DFT results

NbZn2 (I4/mmm) / DFT (PBEsol) / wavenumber of the lowest-lying optical phonon at the Brillouin zone centre (negative if imaginary): 156.3 1/cm
Ba2ZnB2O6 (R-3m) / DFT (PBEsol) / wavenumber of the lowest-lying optical phonon at the Brillouin zone centre (negative if imaginary): 59.27 1/cm
Rh5MgAl4 (P4/mmm) / PET-OMat-S (machine-learned potential) / wavenumber of the lowest-lying optical phonon at the Brillouin zone centre (negative if imaginary): 73.52 1/cm
C4F6 (R-3m) / PBEsol+D3(BJ) / wavenumber of the lowest-lying optical phonon at the Brillouin zone centre (negative if imaginary): 14.92 1/cm
RuNiAl2 (P4/mmm) / DFT (PBEsol) / wavenumber of the lowest-lying optical phonon at the Brillouin zone centre (negative if imaginary): 177.3 1/cm
Ca3YTe4 (Cmmm) / DFT (PBEsol) / wavenumber of the lowest-lying optical phonon at the Brillouin zone centre (negative if imaginary): 55.68 1/cm
Sc2Pd3Ag (P4mm) / DFT (PBEsol) / wavenumber of the lowest-lying optical phonon at the Brillouin zone centre (negative if imaginary): 76.09 1/cm
Cr4CN (I-4m2) / MACE-MPA-0 (machine-learned potential) / wavenumber of the lowest-lying optical phonon at the Brillouin zone centre (negative if imaginary): 130.1 1/cm
Na4GaCl5 (C2/m) / PET-OMat-S (machine-learned potential) / wavenumber of the lowest-lying optical phonon at the Brillouin zone centre (negative if imaginary): 54.52 1/cm
Ag2YGaGeO6 (C2) / MACE-MPA-0 (machine-learned potential) / wavenumber of the lowest-lying optical phonon at the Brillouin zone centre (negative if imaginary): 52.26 1/cm
LaInSe2 (R3m) / PET-OMAD-S (machine-learned potential) / wavenumber of the lowest-lying optical phonon at the Brillouin zone centre (negative if imaginary): 45.37 1/cm
Pt3ZnSb2 (Cmcm) / MACE-MPA-0 (machine-learned potential) / wavenumber of the lowest-lying optical phonon at the Brillouin zone centre (negative if imaginary): 37.43 1/cm
C6H10N2O4 (Ibam), P = 3 GPa / r²SCAN+D3(BJ) / wavenumber of the lowest-lying optical phonon at the Brillouin zone centre (negative if imaginary): 84.00 1/cm
aluminum niobate (AlNbO4) (P21212), ε_biax = -0.5% in the (100) plane / DFT (PBEsol) / wavenumber of the lowest-lying optical phonon at the Brillouin zone centre (negative if imaginary): 133.2 1/cm / relative permittivity εr (electronic contribution, averaged over directions): 5.525 / direction-averaged n(0): 2.350
MgHg2Te3 (Imm2) / DFT (PBEsol) / wavenumber of the lowest-lying optical phonon at the Brillouin zone centre (negative if imaginary): 23.63 1/cm
ScCo2TaO6 (R3) / DFT (r2SCAN) (remark: doubtful: the cells may be in different spin or electronic states, so their differences needn't come from the stated change) / wavenumber of the lowest-lying optical phonon at the Brillouin zone centre (negative if imaginary): -1547 1/cm
PtNiGeSi (P4mm) / DFT (PBEsol) / wavenumber of the lowest-lying optical phonon at the Brillouin zone centre (negative if imaginary): 126.3 1/cm
Pd5Au (P4/mmm) / PET-OMAD-S (machine-learned potential) / wavenumber of the lowest-lying optical phonon at the Brillouin zone centre (negative if imaginary): 59.85 1/cm
CoCuAl (I4mm) / DFT (PBEsol) / wavenumber of the lowest-lying optical phonon at the Brillouin zone centre (negative if imaginary): 210.6 1/cm
HfTi2Mo2N5 (R3m) / SevenNet-l3i5 (machine-learned potential) / wavenumber of the lowest-lying optical phonon at the Brillouin zone centre (negative if imaginary): 43.21 1/cm
ordered Ge0.5Sn0.5Se0.75Te0.25 (P4mm) / PET-OMAD-S (machine-learned potential) / wavenumber of the lowest-lying optical phonon at the Brillouin zone centre (negative if imaginary): -85.72 1/cm
BaMoSe4 (I41/a) / PET-MAD-S 1.6 (machine-learned potential) / wavenumber of the lowest-lying optical phonon at the Brillouin zone centre (negative if imaginary): 17.81 1/cm
ordered Ba0.5Sr0.5RuRh2In4 (P2/m) / DFT (PBEsol) / wavenumber of the lowest-lying optical phonon at the Brillouin zone centre (negative if imaginary): 55.25 1/cm
Zr3Pd2Ni2Bi2As2 (Pm) / PET-OMat-S (machine-learned potential) / wavenumber of the lowest-lying optical phonon at the Brillouin zone centre (negative if imaginary): 57.56 1/cm
Fe2Ni7 (P-31m) / MACE-MPA-0 (machine-learned potential) / wavenumber of the lowest-lying optical phonon at the Brillouin zone centre (negative if imaginary): 117.0 1/cm
Rb3AlF6 (I4/mmm) / PET-MAD-S 1.6 (machine-learned potential) / wavenumber of the lowest-lying optical phonon at the Brillouin zone centre (negative if imaginary): -125.3 1/cm
SrHSeBr (P63mc) / AM05 / wavenumber of the lowest-lying optical phonon at the Brillouin zone centre (negative if imaginary): 38.19 1/cm
Pd7AgCuSn3 (Imm2) / MACE-MPA-0 (machine-learned potential) / wavenumber of the lowest-lying optical phonon at the Brillouin zone centre (negative if imaginary): 51.97 1/cm
LaYAg3Zn (Cm) / SevenNet-l3i5 (machine-learned potential) / wavenumber of the lowest-lying optical phonon at the Brillouin zone centre (negative if imaginary): 40.76 1/cm
In3Ga2As3Sb2 (Imm2) / MACE-MPA-0 (machine-learned potential) / wavenumber of the lowest-lying optical phonon at the Brillouin zone centre (negative if imaginary): 37.03 1/cm
SnC2Si13 (P-42m) / MACE-MPA-0 (machine-learned potential) / wavenumber of the lowest-lying optical phonon at the Brillouin zone centre (negative if imaginary): 80.79 1/cm
C34H42N6NiS4 (P-1), P = 3 GPa / r²SCAN+D3(BJ) / wavenumber of the lowest-lying optical phonon at the Brillouin zone centre (negative if imaginary): 31.43 1/cm